Simulation summary

formula	symmetry	system	method	remark	result
C	No. 227	argon interstitial migration, path: the lowest for long-range travel, charge 0	PBEsol	-	activation energy for migration 2.59 eV
atomic Ni adsorbed on the Al/Ni-terminated (211) facet of NiAl (structure type CsCl)	-	ideal, unreconstructed surface	PBEsol	the same calculation in r2SCAN missed its lab check on pure metals' adatoms; its lowest form is Ni on Al's site plus Al adatom	migration barrier parallel to [01-1] 1.22 eV; sum of formation and migration energies for diffusion along [01-1], stoichiometric composition at 300 °C 1.72 eV; migration energy in the [01-1] direction referenced to the lowest metastable state on the path 0.84 eV; saddle-point energy E_sp for jumps parallel to [01-1], measured from the unreconstructed defect 0.85 eV; E_m (⊥ [01-1]) 0.89 eV; activation energy Q for diffusion transverse to [01-1], formation plus migration, at exact stoichiometry and 300 °C 1.39 eV
α-Ti	P63/mmc	Si migration by the vacancy mechanism, path: the lowest for long-range travel within one plane, on Ti's site, paired with a vacancy of Ti	PBEsol	-	activation energy for migration 1.13 eV
TiN	No. 225	sodium interstitial migration	PBEsol on r2SCAN geometries	not checked against measurements	E_m (3D) 0.75 eV; solution energy at the highest saddle point, relative to bulk Na 10.85 eV
diffusion of the Ti vacancy along the (011) twin boundary in C54 TiSi2	-	a, b, c in order of increasing length	r2SCAN	not checked against measurements	E_m along [100] 4.06 eV; E_m along [01-1] 2.48 eV; lowest activation energy for migration along the boundary minus that in the bulk -1.37 eV; migration barrier in the easiest direction minus the bulk's, plus the segregation energy -1.82 eV
TiAl3	No. 139	vacancy-mediated palladium diffusion, replacing aluminum, with an aluminum-site vacancy as its partner	RPBE on r2SCAN geometries	not checked against measurements; activation energies built on it missed their lab check	activation energy for migration within the (001) plane 1.28 eV; upper limit on the migration energy for diffusion in all three dimensions 1.42 eV; E_saddle,max (solute hops) − E_min (solute–vacancy pair) 1.28 eV
fcc Al	-	diffusion of aluminum-site zirconium via aluminum vacancies, path: the lowest for long-range travel	r2SCAN	-	activation energy for migration 1.34 eV
diffusion of the Co self-interstitial along the coincidence interface of CoAl(110) with Si-terminated 3C-SiC(111)	-	matched at 8:11 surface cells, rotated by 12.4°, SiC strained by 3.1% and -3.3%	RPBE	the same calculation in r2SCAN missed its lab check; an idealized interface; the host has moments that may be an artifact; not relaxed in its magnetic state; the interface was relaxed in a higher electronic state	E_m along [001] 1.97 eV; E_m along [1-10] 1.86 eV; lowest activation energy for migration along the boundary minus that in the bulk 1.43 eV; migration barrier in the easiest direction minus the bulk's, plus the segregation energy -2.95 eV
sinoite (Si2N2O)	-	lithium interstitial migration, path: the lowest for long-range travel along one line, charge +1	PBEsol	not checked against measurements	activation energy for migration 0.15 eV; ΔV_m (> 0 if the migration barrier rises under compression) 6.0 Å^3; strain derivative of the migration barrier for biaxial strain in the (001) plane (tensile positive) -69 meV/%; dE_m/dε (uniaxial stress ∥ [100], tensile ε > 0) 7 meV/%
wurtzite ZnO	-	tin interstitial migration, path: the lowest for long-range travel within one plane, charge +2	HSE06	not checked against measurements	activation energy for migration 1.04 eV
zinc-blende InP	F-43m	O migration by the interstitial mechanism, path: the lowest for long-range travel, charge 0	HSE06	-	activation energy for migration 2.47 eV
Nb	No. 229	silicon interstitial migration	r2SCAN	not checked against measurements; activation energies built on it missed their lab check	E_m (3D) 0.28 eV
VN	P-6m2	W migration by the vacancy mechanism, on V's site, paired with a vacancy of V	optB86b-vdW on r2SCAN geometries	not checked against measurements; activation energies built on it missed their lab check	E_m along [001] 3.58 eV; upper limit on the migration energy for diffusion in all three dimensions 4.04 eV; E_saddle,max (solute hops) − E_min (solute–vacancy pair) 3.58 eV
single Ru vacancy at the surface of an hcp Ru(10-11) slab	-	in a larger cell of 144 sites, ideal cut, lowest-energy termination	r2SCAN	this method missed its lab check on pure metals' adatoms; may include the magnetism of the slab's underside; uses lower magnetic states in which it wasn't relaxed	migration barrier parallel to [010] 1.11 eV; E_m (⊥ [010]) 1.47 eV
MnP-type NiSi	No. 62	carbon interstitial migration, path: the lowest for long-range travel along one line	r2SCAN	not checked against measurements	activation energy for migration 1.00 eV
adatom of niobium on the C40 NbSi2(10-11) surface whose outermost layer is silicon	-	as-cleaved surface cell kept, top atoms shifted to the lowest minimum found	PBEsol	the same calculation in r2SCAN missed its lab check on pure metals' adatoms; its lowest form is Nb on Si's site plus Si adatom; a lower path may exist; this form of the face wouldn't be stable in equilibrium	migration barrier parallel to [010] 1.44 eV; sum of formation and migration energies for diffusion along [010], stoichiometric composition at 300 °C 2.49 eV; migration energy in the [010] direction referenced to the lowest metastable state on the path 1.38 eV; saddle-point energy E_sp for jumps parallel to [010], measured from the unreconstructed defect 1.25 eV; E_m (⊥ [010]) 1.88 eV; activation energy Q for diffusion transverse to [010], formation plus migration, at exact stoichiometry and 300 °C 2.93 eV